Calculated properties

compound; space group; system; theory; remark; result
gas-phase reaction BiH2(NEtMe) → BiH3 + MeN=CHMe; -; -; PBE0-D3(BJ); not checked against measurements; "HTS − H_reactants at 298 K, single step 235.3 kJ/mol; activation entropy ΔS‡ at T = 298 K and p = 1 bar for a single step -5 J/(mol K)"
Ge(110), with one H on each top Ge atom; -; etch step (*Ge)(*GeH)2GeH + HF(g) → (*Ge)(*GeH)GeHF + *GeH2 (HF breaking the Ge-Ge chain bond), 1.36 nm² cell; rev-vdW-DF2//r2SCAN+rVV10; r2SCAN+rVV10 missed its lab check on barriers; "activation energy from the adsorbed state 1.80 eV; transition state energy ETS referenced to the free reactants 1.65 eV; backward barrier 1.05 eV"
bare TiN(100); -; "reaction TiCl4 → TiCl3* + Cl* at a full inhibitor layer of acetylacetone (enol) (bound by Hacac → C5H7O2* + ½ H2; 3.4 per nm²), less one molecule per cell,, 1.78 nm² cell, gas at 10 Pa"; transition-state theory on optB88-vdW//r2SCAN+rVV10; "not checked against measurements; from a constrained structure, not a true saddle; the rate leaves out the wait in a deeper state, so may be far too fast; the top may be a constrained point on the way into the layer; with estimated vibrations"; "log10(k_−1/s⁻¹) for the reverse step at 250 °C -8.8; decadic logarithm of the reaction probability per incident molecule at 250 °C 0.0"
aqueous oxidation of the Si-Si bond of Si(OH)-Si under the dimer of a nine-atom cage cut from Si(100) and capped with H (a cluster model of silicon) by H2O2; -; with 3 extra water molecules treated explicitly, 1 mol L⁻¹ etchant, oxidation via a multistep mechanism; PBE0-D3(BJ)/SMD//B3LYP-D4; "this method missed its lab check; the change with temperature is unreliable"; common logarithm of the transition-state theory (TST) rate per bond per second in 1 molar etchant at 80 °C -0.4
non-crystalline HfO₂ with 6.7 F atoms per square nanometre; -; reaction Hf* + 4 F* + 3 HI(g) → Hf vacancy + HfFI3(g) + 3 HF(g) at a top Hf atom (originally bonded to 5 F and 1 O), periodic surface cell, 1.19 nm² in area; HSE06-D3(BJ)//r2SCAN+rVV10; "r2SCAN+rVV10 missed its lab check on which materials etch; one patch of a glass that a learned potential made; the surface is metastable, as it has a lower form"; overall reaction energy per atom removed 4.63 eV
reaction NH* + O* → OH* + N* on Si-terminated CoSi2(111) precovered with 16.1 Si per nm²; -; slab area 1.12 × 10⁻¹⁴ cm² per cell; harmonic transition-state theory on optB88-vdW//rev-vdW-DF2; the same calculation in rev-vdW-DF2 missed its lab check on clean surfaces' barriers; "log10 of the forward rate constant in site⁻¹ s⁻¹ at 200 °C and unit coverages 8.4; log10 of the forward rate constant in site⁻¹ s⁻¹ at 300 °C and unit coverages 9.2; log10 of the forward rate constant in site⁻¹ s⁻¹ at 400 °C and unit coverages 9.7"
RuAl; Pm3̄m; freestanding [100]-oriented nanowire, 1.17 nm in diameter,, Al₁₂Ru₁₂ per period, 24 atoms in total; PBEsol on rescaled r2SCAN geometries; functionals differ widely on its moments; maximum magnetic moment per atomic site 0.00 Bohr magnetons
diffusion of the Mo self-interstitial along the (112)[1-10] symmetric tilt grain boundary in C11b MoSi2; -; -; r²SCAN; "not checked against measurements; a path might leave an antisite behind"; "diffusion barrier along [111̄] 2.75 eV; lowest-direction migration energy relative to bulk 0.92 eV; migration barrier in the easiest direction minus the bulk's, plus the segregation energy -5.01 eV"